First-principles data

isolated neutral He–B diatomic system, lowest electronic state found, relative to the separated-atom limit by scalar-relativistic Hartree-Fock (remark: not checked against measurements) → interaction energy (0.05 Å apart) 2223.8 eV, interaction energy (0.07 Å apart) 1446.1 eV, interaction energy (0.1 Å apart) 892.8 eV, interaction energy (0.125 Å apart) 651.3 eV, interaction energy (0.15 Å apart) 498.9 eV, interaction energy (0.2 Å apart) 319.5 eV
isolated neutral Fe–Rh diatomic system, lowest electronic state found, relative to the separated-atom limit by scalar-relativistic LDA (remark: not checked against measurements) → interaction energy (0.6 Å apart) 997.5 eV, interaction energy (0.7 Å apart) 536.8 eV, interaction energy (0.8 Å apart) 301.6 eV, interaction energy (0.9 Å apart) 175.2 eV, interaction energy (1 Å apart) 102.8 eV, interaction energy (1.1 Å apart) 59.36 eV
an isolated pair of neutral Br atoms, lowest electronic state found, relative to the separate atoms by scalar-relativistic MP2 (remark: not checked against measurements) → interaction energy (2 Å apart) -1.361 eV, interaction energy (2.2 Å apart) -2.210 eV
isolated neutral K–In diatomic system, lowest electronic state found, relative to the separated-atom limit by scalar-relativistic Hartree-Fock (remark: not checked against measurements) → interaction energy (1.2 Å apart) 72.85 eV, interaction energy (1.3 Å apart) 51.37 eV, interaction energy (1.4 Å apart) 36.40 eV, interaction energy (1.5 Å apart) 25.96 eV, interaction energy (1.6 Å apart) 18.67 eV, interaction energy (1.8 Å apart) 9.975 eV
an isolated pair of neutral Rh and Ba atoms, lowest electronic state found, relative to the separate atoms by scalar-relativistic r2SCAN (remark: not checked against measurements) → interaction energy (1.4 Å apart) 36.11 eV, interaction energy (1.5 Å apart) 20.47 eV, interaction energy (1.6 Å apart) 10.54 eV, interaction energy (1.8 Å apart) 0.434 eV, interaction energy (2 Å apart) -3.043 eV, interaction energy (2.2 Å apart) -3.761 eV
isolated neutral Ar–Ag diatomic system, lowest electronic state found, relative to the separated-atom limit by scalar-relativistic r2SCAN (remark: not checked against measurements) → interaction energy (2 Å apart) 2.104 eV, interaction energy (2.2 Å apart) 0.968 eV, interaction energy (2.4 Å apart) 0.450 eV, interaction energy (2.6 Å apart) 0.205 eV, interaction energy (2.8 Å apart) 0.087 eV, interaction energy (3 Å apart) 0.030 eV
isolated neutral Ga–Cs diatomic system, lowest electronic state found, relative to the separated-atom limit by scalar-relativistic Hartree-Fock (remark: not checked against measurements) → interaction energy (2.2 Å apart) 3.597 eV, interaction energy (2.4 Å apart) 1.909 eV, interaction energy (2.6 Å apart) 0.934 eV, interaction energy (2.8 Å apart) 0.387 eV
an isolated pair of neutral Li and Cu atoms, lowest electronic state found, relative to the separate atoms by scalar-relativistic MP2 (remark: not checked against measurements) → interaction energy (0.7 Å apart) 64.42 eV, interaction energy (0.8 Å apart) 37.80 eV, interaction energy (0.9 Å apart) 22.65 eV, interaction energy (1 Å apart) 13.90 eV, interaction energy (1.1 Å apart) 8.667 eV, interaction energy (1.2 Å apart) 5.388 eV
isolated neutral Cr–Ba diatomic system, lowest electronic state found, relative to the separated-atom limit by scalar-relativistic CCSD(T) (remark: not checked against measurements) → interaction energy (1.5 Å apart) 20.08 eV, interaction energy (1.6 Å apart) 13.32 eV, interaction energy (2 Å apart) 2.859 eV, interaction energy (2.2 Å apart) 1.463 eV, interaction energy (2.4 Å apart) 0.842 eV, interaction energy (2.6 Å apart) 0.191 eV
an isolated pair of neutral Zr and Tc atoms, lowest electronic state found, relative to the separate atoms by scalar-relativistic Hartree-Fock (remark: not checked against measurements) → interaction energy (0.7 Å apart) 847.8 eV, interaction energy (0.8 Å apart) 516.3 eV, interaction energy (0.9 Å apart) 310.1 eV, interaction energy (1 Å apart) 185.8 eV, interaction energy (1.1 Å apart) 112.2 eV, interaction energy (1.2 Å apart) 67.99 eV
isolated neutral Mg–Ge diatomic system, lowest electronic state found, relative to the separated-atom limit by scalar-relativistic LDA (remark: not checked against measurements) → interaction energy (1.1 Å apart) 40.68 eV, interaction energy (1.2 Å apart) 27.84 eV, interaction energy (1.3 Å apart) 19.45 eV, interaction energy (1.4 Å apart) 13.69 eV, interaction energy (1.5 Å apart) 9.349 eV, interaction energy (1.6 Å apart) 6.132 eV
an isolated pair of neutral Si and Lu atoms, lowest electronic state found, relative to the separate atoms by scalar-relativistic Hartree-Fock (remark: not checked against measurements) → interaction energy (0.25 Å apart) 9383.9 eV, interaction energy (0.3 Å apart) 5935.8 eV, interaction energy (0.35 Å apart) 3950.3 eV, interaction energy (0.4 Å apart) 2743.1 eV, interaction energy (0.45 Å apart) 1958.9 eV, interaction energy (0.5 Å apart) 1419.1 eV
an isolated pair of neutral K and Ca atoms, lowest electronic state found, relative to the separate atoms by scalar-relativistic CCSD(T) (remark: not checked against measurements) → interaction energy (3 Å apart) 0.710 eV, interaction energy (3.25 Å apart) 0.326 eV, interaction energy (3.5 Å apart) 0.092 eV, interaction energy (3.75 Å apart) -0.033 eV
an isolated pair of neutral Te and Cs atoms, lowest electronic state found, relative to the separate atoms by scalar-relativistic CCSD(T) (remark: not checked against measurements) → interaction energy (2.4 Å apart) 0.984 eV, interaction energy (2.6 Å apart) -0.660 eV, interaction energy (2.8 Å apart) -1.511 eV
isolated neutral N–Te diatomic system, lowest electronic state found, relative to the separated-atom limit by scalar-relativistic ωB97M-V (remark: not checked against measurements) → interaction energy (0.15 Å apart) 11834.7 eV, interaction energy (0.2 Å apart) 6849.2 eV, interaction energy (0.25 Å apart) 4239.0 eV, interaction energy (0.3 Å apart) 2787.1 eV, interaction energy (0.35 Å apart) 1938.1 eV, interaction energy (0.4 Å apart) 1403.5 eV
an isolated pair of neutral C and Tc atoms, lowest electronic state found, relative to the separate atoms by scalar-relativistic MP2 (remark: not checked against measurements) → interaction energy (0.15 Å apart) 8533.9 eV, interaction energy (0.2 Å apart) 5022.4 eV, interaction energy (0.25 Å apart) 3220.1 eV, interaction energy (0.3 Å apart) 2122.1 eV, interaction energy (0.35 Å apart) 1441.6 eV, interaction energy (0.4 Å apart) 1010.8 eV
an isolated pair of neutral Na and Al atoms, lowest electronic state found, relative to the separate atoms by scalar-relativistic CCSD(T) (remark: not checked against measurements) → interaction energy (1.4 Å apart) 9.129 eV, interaction energy (1.5 Å apart) 6.913 eV, interaction energy (1.6 Å apart) 5.270 eV, interaction energy (1.8 Å apart) 3.026 eV, interaction energy (2 Å apart) 1.608 eV, interaction energy (2.2 Å apart) 0.572 eV
an isolated pair of neutral Sr and La atoms, lowest electronic state found, relative to the separate atoms by scalar-relativistic MP2 (remark: not checked against measurements; less sure, as one determinant describes the pair poorly) → interaction energy (0.5 Å apart) 3004.9 eV, interaction energy (2.4 Å apart) 2.060 eV, interaction energy (2.6 Å apart) 1.456 eV, interaction energy (2.8 Å apart) 0.898 eV, interaction energy (3 Å apart) 0.534 eV
isolated neutral Si–Mn diatomic system, lowest electronic state found, relative to the separated-atom limit by scalar-relativistic Hartree-Fock (remark: not checked against measurements) → interaction energy (0.15 Å apart) 11847.6 eV, interaction energy (0.2 Å apart) 6781.8 eV, interaction energy (0.25 Å apart) 4334.2 eV, interaction energy (0.3 Å apart) 2877.5 eV, interaction energy (0.35 Å apart) 1944.4 eV, interaction energy (0.4 Å apart) 1359.8 eV
isolated neutral Ni–Pb diatomic system, lowest electronic state found, relative to the separated-atom limit by scalar-relativistic Hartree-Fock (remark: not checked against measurements) → interaction energy (0.35 Å apart) 8093.8 eV, interaction energy (0.4 Å apart) 5541.4 eV, interaction energy (0.45 Å apart) 3922.9 eV, interaction energy (0.5 Å apart) 2829.5 eV, interaction energy (0.6 Å apart) 1498.8 eV, interaction energy (0.7 Å apart) 836.0 eV
an isolated pair of neutral S and Cl atoms, lowest electronic state found, relative to the separate atoms by scalar-relativistic CCSD(T) (remark: not checked against measurements) → interaction energy (1 Å apart) 75.03 eV, interaction energy (1.1 Å apart) 46.02 eV, interaction energy (1.2 Å apart) 27.12 eV, interaction energy (1.3 Å apart) 15.11 eV, interaction energy (1.4 Å apart) 7.586 eV, interaction energy (1.5 Å apart) 2.949 eV
isolated neutral H–Li diatomic system, lowest electronic state found, relative to the separated-atom limit by scalar-relativistic LDA (remark: not checked against measurements) → interaction energy (0.25 Å apart) 65.12 eV, interaction energy (0.3 Å apart) 47.64 eV, interaction energy (0.35 Å apart) 36.40 eV, interaction energy (0.4 Å apart) 28.58 eV, interaction energy (0.45 Å apart) 22.72 eV, interaction energy (0.5 Å apart) 18.07 eV
isolated neutral Fe–Pd diatomic system, lowest electronic state found, relative to the separated-atom limit by scalar-relativistic MP2 (remark: not checked against measurements) → interaction energy (0.7 Å apart) 553.6 eV, interaction energy (0.8 Å apart) 316.4 eV, interaction energy (0.9 Å apart) 188.1 eV, interaction energy (1 Å apart) 114.2 eV, interaction energy (1.1 Å apart) 69.48 eV, interaction energy (1.3 Å apart) 25.61 eV
an isolated pair of neutral H and Y atoms, lowest electronic state found, relative to the separate atoms by scalar-relativistic Hartree-Fock (remark: not checked against measurements) → interaction energy (0.25 Å apart) 517.4 eV, interaction energy (0.3 Å apart) 357.2 eV, interaction energy (0.35 Å apart) 259.5 eV, interaction energy (0.4 Å apart) 194.0 eV, interaction energy (0.45 Å apart) 147.0 eV, interaction energy (0.5 Å apart) 112.1 eV
isolated neutral Na–Ge diatomic system, lowest electronic state found, relative to the separated-atom limit by scalar-relativistic r2SCAN (remark: not checked against measurements) → interaction energy (1 Å apart) 56.35 eV, interaction energy (1.1 Å apart) 36.28 eV, interaction energy (1.2 Å apart) 24.20 eV, interaction energy (1.3 Å apart) 16.60 eV, interaction energy (1.4 Å apart) 11.57 eV, interaction energy (1.5 Å apart) 8.077 eV
an isolated pair of neutral F and Tl atoms, lowest electronic state found, relative to the separate atoms by scalar-relativistic ωB97M-V (remark: not checked against measurements) → interaction energy (0.25 Å apart) 7060.0 eV, interaction energy (0.3 Å apart) 4544.4 eV, interaction energy (0.35 Å apart) 3062.3 eV, interaction energy (0.4 Å apart) 2147.0 eV, interaction energy (0.45 Å apart) 1546.2 eV, interaction energy (0.5 Å apart) 1131.8 eV
system of two uncharged Na atoms in free space, lowest electronic state found, relative to the separated-atom limit by scalar-relativistic Hartree-Fock (remark: not checked against measurements) → interaction energy (0.1 Å apart) 9160.6 eV, interaction energy (0.125 Å apart) 6436.8 eV, interaction energy (0.15 Å apart) 4763.3 eV, interaction energy (0.2 Å apart) 2879.8 eV, interaction energy (0.25 Å apart) 1861.7 eV, interaction energy (0.3 Å apart) 1239.4 eV
isolated neutral Mg–Al diatomic system, lowest electronic state found, relative to the separated-atom limit by scalar-relativistic CCSD(T) (remark: not checked against measurements) → interaction energy (0.35 Å apart) 1040.2 eV, interaction energy (0.4 Å apart) 753.0 eV, interaction energy (0.45 Å apart) 568.8 eV, interaction energy (0.5 Å apart) 447.4 eV, interaction energy (0.6 Å apart) 282.7 eV, interaction energy (0.7 Å apart) 165.8 eV
isolated neutral P–Ag diatomic system, lowest electronic state found, relative to the separated-atom limit by scalar-relativistic MP2 (remark: not checked against measurements) → interaction energy (2 Å apart) -0.977 eV, interaction energy (2.2 Å apart) -1.479 eV
an isolated pair of neutral Zn and Sn atoms, lowest electronic state found, relative to the separate atoms by scalar-relativistic Hartree-Fock (remark: not checked against measurements) → interaction energy (2.2 Å apart) 0.906 eV, interaction energy (2.4 Å apart) 0.170 eV
isolated neutral Al–Re diatomic system, lowest electronic state found, relative to the separated-atom limit by scalar-relativistic CCSD(T) (remark: not checked against measurements; lacks spin-orbit coupling, which matters here) → interaction energy (0.9 Å apart) 182.2 eV, interaction energy (1 Å apart) 115.8 eV, interaction energy (1.1 Å apart) 74.53 eV, interaction energy (1.2 Å apart) 48.61 eV, interaction energy (1.3 Å apart) 32.09 eV, interaction energy (1.4 Å apart) 21.08 eV
an isolated pair of neutral O and Ag atoms, lowest electronic state found, relative to the separate atoms by scalar-relativistic PBE0 (remark: not checked against measurements) → interaction energy (0.5 Å apart) 758.9 eV, interaction energy (0.6 Å apart) 412.2 eV, interaction energy (0.7 Å apart) 232.2 eV, interaction energy (0.8 Å apart) 136.4 eV, interaction energy (0.9 Å apart) 82.30 eV, interaction energy (1 Å apart) 50.03 eV